lanthanum samarium chromium oxide (La₃SmCr₄O₁₂) (Pm)
functional: HSE06, on the structure from r²SCAN+U
electronic permittivity: 4.86

CaC2-type barium peroxide
functional: DFT-r2SCAN
electronic permittivity: 3.36
lowest optical vibration at Γ: 169 cm⁻¹
highest vibration at Γ, with the longitudinal shift: 908 cm⁻¹

ZnGa₃ON₃ (P1)
functional: DFT-r2SCAN
electronic permittivity: 5.18
lowest optical vibration at Γ: 95 cm⁻¹
highest vibration at Γ, with the longitudinal shift: 738 cm⁻¹
mean frequency of the polar vibrations: 445 cm⁻¹

CaYO(BO₃) (Pnma)
functional: DFT-r2SCAN
electronic permittivity: 3.14
lowest optical vibration at Γ: 71 cm⁻¹
highest vibration at Γ, with the longitudinal shift: 1364 cm⁻¹

CaHf4N6 (Cmcm)
functional: PBE0
electronic permittivity: 7.37
lowest optical vibration at Γ: 39 cm⁻¹
highest vibration at Γ, with the longitudinal shift: 871 cm⁻¹

ZnInAsTe (R3m)
functional: r²SCANh
electronic permittivity: 9.44
lowest optical vibration at Γ: 45 cm⁻¹
highest vibration at Γ, with the longitudinal shift: 243 cm⁻¹

Na₂MnSiO₄ (sodium manganese silicate) (Pc)
functional: HSE06, on the structure from r²SCAN
electronic permittivity: 2.57

zinc indium gallium selenide (ZnInGaSe₄) (I4̄)
functional: r²SCANh
electronic permittivity: 6.45
lowest optical vibration at Γ: 74 cm⁻¹
highest vibration at Γ, with the longitudinal shift: 272 cm⁻¹

cesium mercury iodide (Cs₂Hg₃I₈) (Cm)
functional: DFT-r2SCAN
electronic permittivity: 4.24

sulvanite-type copper tantalum telluride
functional: DFT-r2SCAN
electronic permittivity: 8.85

Rb₂Sb₄S₇ (P2₁/c)
functional: HSEsol
electronic permittivity: 6.99
lowest optical vibration at Γ: -45 cm⁻¹
highest vibration at Γ, with the longitudinal shift: 362 cm⁻¹

sodium copper oxide (Na₃CuO₂) (Ibam)
functional: DFT-r2SCAN
electronic permittivity: 3.55
lowest optical vibration at Γ: 104 cm⁻¹
highest vibration at Γ, with the longitudinal shift: 598 cm⁻¹
lowest polar vibration: 118 cm⁻¹
static birefringence: 0.0533

calcium yttrium oxide (CaY₂O₄) (Fd3̄m)
functional: DFT-r2SCAN
electronic permittivity: 3.47
lowest optical vibration at Γ: 94 cm⁻¹
highest vibration at Γ, with the longitudinal shift: 588 cm⁻¹

chalcopyrite zinc tin phosphide
functional: DFT-r2SCAN
electronic permittivity: 10.54
lowest optical vibration at Γ: 86 cm⁻¹
highest vibration at Γ, with the longitudinal shift: 359 cm⁻¹
largest principal static permittivity: 12.97
measured: electronic permittivity = 8.08 (chalcopyrite, 300 K)

monoclinic strontium orthosilicate
functional: DFT-r2SCAN
electronic permittivity: 3.07
lowest optical vibration at Γ: 71 cm⁻¹
highest vibration at Γ, with the longitudinal shift: 1024 cm⁻¹
mean frequency of the polar vibrations: 153 cm⁻¹

zinc-blende ZnS
functional: HSEsol
electronic permittivity: 5.25
lowest optical vibration at Γ: 284 cm⁻¹
highest vibration at Γ, with the longitudinal shift: 354 cm⁻¹
measured: electronic permittivity = 5.2 (sphalerite)

SrCaMnTiO₆ (Pma2)
functional: HSE06, on the structure from r²SCAN+U
electronic permittivity: 5.98

barium gallium arsenide (Ba₃Ga₂As₄) (Pnma)
functional: HSEsol
electronic permittivity: 9.46
lowest optical vibration at Γ: 39 cm⁻¹
highest vibration at Γ, with the longitudinal shift: 257 cm⁻¹

Zn₂GeS₄ (I4̄2m)
functional: B3LYP
electronic permittivity: 5.10
lowest optical vibration at Γ: 98 cm⁻¹
highest vibration at Γ, with the longitudinal shift: 401 cm⁻¹

zircon-type LuPO4 (I41/amd)
functional: DFT-r2SCAN
electronic permittivity: 3.16
lowest optical vibration at Γ: 119 cm⁻¹
highest vibration at Γ, with the longitudinal shift: 1195 cm⁻¹

marcasite-type RuAs2 (Pnnm)
functional: DFT-HSE06
electronic permittivity: 16.49
lowest optical vibration at Γ: 136 cm⁻¹
highest vibration at Γ, with the longitudinal shift: 331 cm⁻¹

barium holmium nickel oxide (BaHo₂NiO₅) (Immm)
functional: HSE06, on the structure from r²SCAN+U
electronic permittivity: 4.12

Zn₂Si₂As₃P (C2)
functional: HSEsol
electronic permittivity: 9.97
lowest optical vibration at Γ: 85 cm⁻¹
highest vibration at Γ, with the longitudinal shift: 491 cm⁻¹

CsGaS₂-mC16 (C2/c)
functional: DFT-r2SCAN
electronic permittivity: 3.53
lowest optical vibration at Γ: 34 cm⁻¹
highest vibration at Γ, with the longitudinal shift: 390 cm⁻¹
mean frequency of the polar vibrations: 68 cm⁻¹